r2SCAN+rVV10 run on densified amorphous SiO2 network, one Cl2 molecule, at the transition state in the bottleneck of one simulation cell, within a ring of 9 Si and 9 O, centered 1.96 Å from the nearest atom of the unperturbed glass, shortest contact Cl···O 2.59 Å (remark: the glass is a bond-switching model; for the intact gas, which may also react with the glass) finished: Bader charge of the molecule = 0.01 e, bond length in the molecule = 1.966 Å, largest displacement of an atom of the glass = 0.68 Å, strain energy of the glass = 1.36 eV
r2SCAN+rVV10 run on fluorosilicate glass (SiOF) with 7 atomic percent fluorine (model composition Si36F8O68), one triplet O2 molecule, at one cell's bottleneck, in a ring of 8 Si and 8 O atoms, centred 2.46 Å from the nearest atom of the undisturbed glass, closest contact O to O 2.63 Å, at the transition state (remark: the glass is a bond-switching model; the search can miss sites where the gas takes an electron or reacts; the top is approximate, as no saddle converged) finished: Bader charge of the molecule = -0.02 e, share of the free molecule's spin that stays on it = 0.99, bond length in the molecule = 1.226 Å, largest displacement of an atom of the glass = 0.29 Å, strain energy of the glass = 0.13 eV